Computed values

Within OFR2, the neutral point defect V$_{In}$ (next to 2 As and 2 P) in In$_5$P$_2$As$_2$Sb (Cm) (supercell size: 30 atoms, reference: pure elements) (remark: doubtful: it includes the strain energy of another functional's geometry) is found to have a formation energy E$_f$ of 3.83 eV.
Within HSE06 hybrid DFT, the neutral point defect Vac$_{Rh}$ in V$_6$RhCo (Pm-3) (supercell size: 32 atoms, reference: pure elements) (remark: doubtful: it includes the strain energy of another functional's geometry) is found to have a formation energy E$_f$ of 5.57 eV.
Within HSE06 hybrid DFT, the neutral point defect Te$_{i}$ in Mg$_2$CdHgTe$_4$ (I-4) (supercell size: 32 atoms, reference: pure elements) (remark: doubtful: it includes the strain energy of another functional's geometry) is found to have a formation energy E$_f$ of 1.65 eV.
The neutral point defect V$_{Sc}$ in Na$_2$YScSe$_4$ (P2/m) (supercell size: 32 atoms, reference: pure elements) was studied in PET-OMat-S+D3(BJ) (machine-learned potential), where its formation energy E$_f$ equals 7.57 eV.
Within r2SCAN meta-GGA, the neutral point defect V$_{In}$ (site 1 of 3) in MgLa$_2$Zn$_3$In$_4$ (P-4m2) (supercell size: 30 atoms, reference: pure elements) is found to have a formation energy E$_f$ of 1.57 eV.
The neutral point defect V$_{Y}$ in YAgS$_2$ (P-42$_1$m) (supercell size: 32 atoms, reference: pure elements) was studied in DFT-LDA (remark: doubtful: it includes the strain energy of another functional's geometry), where its formation energy E$_f$ equals 8.11 eV.
Within MACE-MPA-0 (machine-learned potential), a neutral Ca vacancy in Ca2H3Br (P-3m1) (54-atom cell, from the pure elements) (remark: doubtful: the cell, or its vacuum, may be too small for this result) is found to have a formation energy E$_f$ of 3.39 eV.
Within SevenNet-l3i5 (machine-learned potential), the neutral point defect V$_{W}$ (next to 3 Ta and 5 W) in TaW$_4$Mo (P-3m1) (supercell size: 36 atoms, reference: pure elements) is found to have a formation energy E$_f$ of 3.32 eV.